DFT results

Crystal; Space group; Case; Functional; Remark; ΔEf [eV per atom]
Si2C3; C2/m; -; HSE06; -; 0.64
InPdTi6; Pm-3; -; r2SCAN; -; -0.25
Cd3BeTe3S; Cm; -; PET-MAD-S 1.6 (machine-learned potential); -; -0.62
V2RuNiSn2; I-42d; -; r2SCAN+rVV10; -; -0.14
CuZn2Pd5; I4/mmm; -; HSE06; -; -0.48
AlB2N2P; I-4m2; -; PET-OMAD-S (machine-learned potential); -; -0.67
Sc5SbBi4; Immm; -; PET-OMAD-S (machine-learned potential); -; -0.79
MoV; P4/nmm; (4+4) SL; PET-OMAD-S (machine-learned potential); -; -0.04
Lu2CaSbN; P4/mmm; -; HSE06; doubtful: it includes the strain energy of another functional's geometry; -1.00
CdBaF4; Cmcm; -; PBEsol; -; -2.96
Ga2AlAu3O6; C2/m; -; r2SCAN; -; -1.61
Zn4LiAu2; R-3m; -; r2SCAN+SOC; -; -0.31
Ti4O; Pm-3m; -; LDA; -; -1.30
AlInPSb; P21/m; -; HSE06; -; -0.13
YLa3O8; Cm; -; PBEsol; -; -2.97
Cu3Rh; P-6m2; -; HSE06; -; 0.03
K2CsBr3; Immm; -; mBEEF; -; -2.06
Nb5Ru; Cmmm; -; RPA@r2SCAN; -; -0.17
Zn2CdCu3O6; P3m1; -; PBEsol; doubtful; -0.83
VHfSi; P4/nmm; -; PBEsol; -; -0.78
Hg4MgS3Te2; R3m; -; PBEsol; -; -0.27
CrTi2Mg; P4/mmm; -; SevenNet-0 (machine-learned potential); -; -0.11
Ga5P2As2Sb; R3m; -; r2SCAN+SOC; -; -0.39
SnPbSSe; P21/m; -; mBEEF; doubtful: it includes the strain energy of another functional's geometry; -0.43